Simulation summary

Al(acac)Cl<sub>2</sub> on the Al/Sc-terminated Al<sub>3</sub>Sc(111) surface, acac: acetylacetonate | rev-vdW-DF2 | change in zero-point energy upon adsorption: -0.05 eV | net atoms-in-molecules (AIM) charge of the adsorbate: -2.42 e | ΔWF on adsorption, 2.03 nm² per adsorbate: 0.03 eV | highest-frequency harmonic mode of the adsorbate: 3057 cm-1
CH<sub>4</sub> adsorbed on the (010) surface of NiSi with mixed Ni/Si termination (lattice parameters b < a < c) | rev-vdW-DF2 | change in zero-point energy upon adsorption: 0.02 eV | net atoms-in-molecules (AIM) charge of the adsorbate: -0.02 e | ΔWF on adsorption, 1.16 nm² per adsorbate: -0.05 eV | highest-frequency harmonic mode of the adsorbate: 3056 cm-1
HI(ads) on NiSi<sub>2</sub>(111) with Si termination | rev-vdW-DF2 (remark: some starts fell apart, so it may be short-lived) | change in zero-point energy upon adsorption: 0.03 eV | net atoms-in-molecules (AIM) charge of the adsorbate: -0.01 e | ΔWF on adsorption, 1.15 nm² per adsorbate: -0.21 eV | highest-frequency harmonic mode of the adsorbate: 2105 cm-1
atomic Br on Mo(110) | rev-vdW-DF2 | change in zero-point energy upon adsorption: 0.02 eV | net atoms-in-molecules (AIM) charge of the adsorbate: -0.51 e | ΔWF on adsorption, 1.12 nm² per adsorbate: -0.12 eV | highest-frequency harmonic mode of the adsorbate: 159 cm-1
CH<sub>3</sub>CCH* on Si-terminated PtSi(011) (setting with b < a < c) | rev-vdW-DF2 | change in zero-point energy upon adsorption: 0.08 eV | net atoms-in-molecules (AIM) charge of the adsorbate: -1.18 e | ΔWF on adsorption, 1.58 nm² per adsorbate: -0.43 eV | highest-frequency harmonic mode of the adsorbate: 3007 cm-1
N<sub>2</sub> on Mo/N-terminated β-Mo<sub>2</sub>N(001) | rev-vdW-DF2 | change in zero-point energy upon adsorption: 0.06 eV | net atoms-in-molecules (AIM) charge of the adsorbate: -1.32 e | ΔWF on adsorption, 1.08 nm² per adsorbate: 0.29 eV | highest-frequency harmonic mode of the adsorbate: 1045 cm-1
atomic Cl adsorbed on Si-terminated C49-TiSi2(021) (axes a < c < b) | rev-vdW-DF2 | change in zero-point energy upon adsorption: 0.03 eV | net atoms-in-molecules (AIM) charge of the adsorbate: -0.72 e | ΔWF on adsorption, 1.36 nm² per adsorbate: -0.06 eV | highest-frequency harmonic mode of the adsorbate: 281 cm-1
SiI<sub>3</sub>N(CH<sub>3</sub>)<sub>2</sub>(ads) on Mo<sub>3</sub>Si(110) with Si termination | rev-vdW-DF2 (remark: an adsorbate has partly split) | change in zero-point energy upon adsorption: 0.01 eV | net atoms-in-molecules (AIM) charge of the adsorbate: -0.84 e | ΔWF on adsorption, 1.35 nm² per adsorbate: 0.00 eV | highest-frequency harmonic mode of the adsorbate: 3069 cm-1
atomic bromine adsorbed on TiN(100) exposing both N and Ti atoms | rev-vdW-DF2 | change in zero-point energy upon adsorption: 0.02 eV | net atoms-in-molecules (AIM) charge of the adsorbate: -0.66 e | ΔWF on adsorption, 1.07 nm² per adsorbate: 1.04 eV | highest-frequency harmonic mode of the adsorbate: 153 cm-1
AlCl3 adsorbed on Rh(111) | rev-vdW-DF2 (remark: some starts fell apart, so it may be short-lived) | change in zero-point energy upon adsorption: 0.01 eV | net atoms-in-molecules (AIM) charge of the adsorbate: 0.18 e | ΔWF on adsorption, 1.01 nm² per adsorbate: 0.43 eV | highest-frequency harmonic mode of the adsorbate: 505 cm-1
BF3 adsorbed on Ir(211) | rev-vdW-DF2 | change in zero-point energy upon adsorption: 0.01 eV | net atoms-in-molecules (AIM) charge of the adsorbate: -0.06 e | ΔWF on adsorption, 1.09 nm² per adsorbate: -0.08 eV | highest-frequency harmonic mode of the adsorbate: 1399 cm-1
adsorbed Al(Me-amd)I2 on NiAl(110) with Al/Ni termination, Me-amd: N,N'-dimethylacetamidinate | rev-vdW-DF2 (remark: some starts fell apart, so it may be short-lived) | change in zero-point energy upon adsorption: 0.04 eV | net atoms-in-molecules (AIM) charge of the adsorbate: -0.41 e | ΔWF on adsorption, 0.94 nm² per adsorbate: -0.72 eV | highest-frequency harmonic mode of the adsorbate: 3078 cm-1
AlH2I adsorbed on Al-terminated Al3Ta(110) | rev-vdW-DF2 | change in zero-point energy upon adsorption: 0.06 eV | net atoms-in-molecules (AIM) charge of the adsorbate: -0.92 e | ΔWF on adsorption, 1.4 nm² per adsorbate: 0.31 eV | highest-frequency harmonic mode of the adsorbate: 1260 cm-1
SiH<sub>3</sub>N(C(CH<sub>3</sub>)(NCH(CH<sub>3</sub>)<sub>2</sub>))(CH(CH<sub>3</sub>)<sub>2</sub>) adsorbed on the (110) surface of CoSi<sub>2</sub> terminated by both Co and Si | rev-vdW-DF2 (remark: some starts fell apart, so it may be short-lived) | change in zero-point energy upon adsorption: -0.03 eV | net atoms-in-molecules (AIM) charge of the adsorbate: 0.00 e | ΔWF on adsorption, 1.62 nm² per adsorbate: -0.41 eV | highest-frequency harmonic mode of the adsorbate: 3041 cm-1
Al(CH<sub>2</sub>CHCH<sub>2</sub>)Cl<sub>2</sub>* on Al/Ir-terminated IrAl(110) | rev-vdW-DF2 | change in zero-point energy upon adsorption: 0.03 eV | net atoms-in-molecules (AIM) charge of the adsorbate: -0.05 e | ΔWF on adsorption, 1.02 nm² per adsorbate: 0.19 eV | highest-frequency harmonic mode of the adsorbate: 3059 cm-1
CH<sub>3</sub>CH<sub>2</sub>CH<sub>3</sub> adsorbed on θ-CuAl<sub>2</sub>(001) with Al termination | rev-vdW-DF2 | change in zero-point energy upon adsorption: 0 eV | net atoms-in-molecules (AIM) charge of the adsorbate: -0.07 e | ΔWF on adsorption, 1.46 nm² per adsorbate: -0.11 eV | highest-frequency harmonic mode of the adsorbate: 2998 cm-1
Al(CH<sub>3</sub>)Br<sub>2</sub>(ads) on Al<sub>3</sub>Ti(110) with Al termination | rev-vdW-DF2 | change in zero-point energy upon adsorption: 0 eV | net atoms-in-molecules (AIM) charge of the adsorbate: -1.05 e | ΔWF on adsorption, 1.4 nm² per adsorbate: 0.36 eV | highest-frequency harmonic mode of the adsorbate: 3006 cm-1
WO<sub>2</sub>* on Si-terminated t-WSi<sub>2</sub>(112) | rev-vdW-DF2 (remark: the surface itself rearranges) | change in zero-point energy upon adsorption: 0.04 eV | net atoms-in-molecules (AIM) charge of the adsorbate: -1.47 e | ΔWF on adsorption, 1.24 nm² per adsorbate: -0.05 eV | highest-frequency harmonic mode of the adsorbate: 614 cm-1
H<sub>2</sub>O* on Cu(111) | rev-vdW-DF2 | change in zero-point energy upon adsorption: 0.06 eV | net atoms-in-molecules (AIM) charge of the adsorbate: 0.01 e | ΔWF on adsorption, 0.9 nm² per adsorbate: -0.50 eV | highest-frequency harmonic mode of the adsorbate: 3679 cm-1
WO<sub>2</sub>Br<sub>2</sub>* on W(110) | rev-vdW-DF2 (remark: a bond is so stretched that an adsorbate may be little more than its pieces) | change in zero-point energy upon adsorption: 0.01 eV | net atoms-in-molecules (AIM) charge of the adsorbate: -1.66 e | ΔWF on adsorption, 1.14 nm² per adsorbate: -0.22 eV | highest-frequency harmonic mode of the adsorbate: 689 cm-1
CH3Cl adsorbed on Co(0001) | rev-vdW-DF2 | change in zero-point energy upon adsorption: 0.02 eV | net atoms-in-molecules (AIM) charge of the adsorbate: 0.01 e | ΔWF on adsorption, 0.85 nm² per adsorbate: -0.91 eV | highest-frequency harmonic mode of the adsorbate: 3084 cm-1
cyclo[C(CH2CH3)CH2CH2CH2CH] adsorbed on Ru(10-11) | rev-vdW-DF2 | change in zero-point energy upon adsorption: -0.09 eV | net atoms-in-molecules (AIM) charge of the adsorbate: -0.26 e | ΔWF on adsorption, 0.93 nm² per adsorbate: -1.12 eV | highest-frequency harmonic mode of the adsorbate: 3016 cm-1
SiHCl<sub>3</sub>* on Si/Ti-terminated Ti<sub>5</sub>Si<sub>3</sub>(0001) | rev-vdW-DF2 (remark: the program warned about an electronic state) | change in zero-point energy upon adsorption: -0.02 eV | net atoms-in-molecules (AIM) charge of the adsorbate: -1.19 e | ΔWF on adsorption, 1.44 nm² per adsorbate: 0.45 eV | highest-frequency harmonic mode of the adsorbate: 1427 cm-1
cyclo[CH(CH<sub>2</sub>CH<sub>3</sub>)CH<sub>2</sub>CH<sub>2</sub>CH<sub>2</sub>CH<sub>2</sub>] ring on the Ru/Si termination of CsCl-type RuSi(110) | rev-vdW-DF2 | change in zero-point energy upon adsorption: -0.06 eV | net atoms-in-molecules (AIM) charge of the adsorbate: -0.01 e | ΔWF on adsorption, 0.97 nm² per adsorbate: -0.79 eV | highest-frequency harmonic mode of the adsorbate: 3011 cm-1
RuO<sub>3</sub>(ads) on RuAl(100) with Al termination | rev-vdW-DF2 | change in zero-point energy upon adsorption: 0.05 eV | net atoms-in-molecules (AIM) charge of the adsorbate: -3.84 e | ΔWF on adsorption, 1.07 nm² per adsorbate: 1.05 eV | highest-frequency harmonic mode of the adsorbate: 663 cm-1
IrCl3 adspecies on the Si-terminated (011) surface of IrSi (cell axes b < a < c) | rev-vdW-DF2 (remark: a bond is so stretched that an adsorbate may be little more than its pieces; some starts fell apart, so it may be short-lived) | change in zero-point energy upon adsorption: 0.02 eV | net atoms-in-molecules (AIM) charge of the adsorbate: -1.62 e | ΔWF on adsorption, 1.57 nm² per adsorbate: 0.38 eV | highest-frequency harmonic mode of the adsorbate: 339 cm-1
MoF<sub>6</sub> adsorbed on the Si-terminated (10-11) surface of hexagonal MoSi<sub>2</sub> | rev-vdW-DF2 (remark: the surface itself rearranges) | change in zero-point energy upon adsorption: -0.04 eV | net atoms-in-molecules (AIM) charge of the adsorbate: -1.76 e | ΔWF on adsorption, 1.07 nm² per adsorbate: 0.56 eV | highest-frequency harmonic mode of the adsorbate: 682 cm-1
BH<sub>2</sub>OC(CH<sub>3</sub>)(CHC(CH<sub>3</sub>)(O)) surface species on Pt(111) | rev-vdW-DF2 | change in zero-point energy upon adsorption: -0.09 eV | net atoms-in-molecules (AIM) charge of the adsorbate: -0.10 e | ΔWF on adsorption, 1.29 nm² per adsorbate: -0.76 eV | highest-frequency harmonic mode of the adsorbate: 3037 cm-1
atomic iodine adsorbed on HfN(100) exposing both Hf and N atoms | rev-vdW-DF2 (remark: the program warned about an electronic state) | change in zero-point energy upon adsorption: 0.01 eV | net atoms-in-molecules (AIM) charge of the adsorbate: -0.68 e | ΔWF on adsorption, 1.03 nm² per adsorbate: 0.92 eV | highest-frequency harmonic mode of the adsorbate: 114 cm-1
C2H2 adsorbed on Si-terminated TaSi2(10-12) | rev-vdW-DF2 | change in zero-point energy upon adsorption: 0.11 eV | net atoms-in-molecules (AIM) charge of the adsorbate: -1.62 e | ΔWF on adsorption, 1.53 nm² per adsorbate: -0.18 eV | highest-frequency harmonic mode of the adsorbate: 3018 cm-1
HfCl<sub>3</sub> adsorbed on the Si-terminated HfSi(210) surface (b < c < a) | rev-vdW-DF2 | change in zero-point energy upon adsorption: 0.03 eV | net atoms-in-molecules (AIM) charge of the adsorbate: -0.12 e | ΔWF on adsorption, 1.07 nm² per adsorbate: 0.22 eV | highest-frequency harmonic mode of the adsorbate: 348 cm-1
CH<sub>3</sub>CHNCH<sub>3</sub>* on Al/Rh-terminated RhAl(110) | rev-vdW-DF2 | change in zero-point energy upon adsorption: 0.04 eV | net atoms-in-molecules (AIM) charge of the adsorbate: -0.74 e | ΔWF on adsorption, 1.01 nm² per adsorbate: -0.58 eV | highest-frequency harmonic mode of the adsorbate: 3015 cm-1